First-principles data

We ran r²SCAN on the (110) surface of FeIr4 in I4/m (ending in half a plane of Fe over Ir) and found that its work function is 4.50 eV.

We ran r²SCAN on a (1 1 1) slab of intermetallic LiMgAuSn in F4̄3m (terminated by a half-occupied layer of Li, with Sn beneath) and found that its work function is 3.70 eV.

We ran r²SCAN on a (1 1 0) slab of intermetallic Ni₇Ir in Fm3̄m (terminated by NiIr (out of Ni₃Ir), with 4 Ni beneath) and found that its work function is 4.72 eV.

We ran r²SCAN on a (1 1 0) slab of intermetallic Cr₃Co in Pm3̄n (Cr-terminated, with Cr and Co beneath) and found that its work function is 4.21 eV.

We ran r2SCAN+rVV10 on a (1 1 0) slab of AgInSiSe₄ in I4̄ (terminated by a half-occupied layer of Se, with Se and AgSi beneath) and found that its work function is 5.91 eV.

When a (1 0 0) slab of Ge₂AsTe₄ in C2/m (terminated by a half-occupied layer of As, with 2 Te beneath) is calculated with r2SCAN+rVV10, the work function is 4.76 eV.

When a (1 0 3) slab of EuPd₂Si₂ (europium palladium silicide) in I4/mmm (Pd-terminated, with Si beneath) is calculated with r²SCAN, the work function is 3.62 eV.

When a (0 0 1) slab of Mn₃Al₂Si₃ (manganese aluminum silicide) in P1̄ (Si-terminated, with Mn beneath) is calculated with r²SCAN, the work function is 4.57 eV.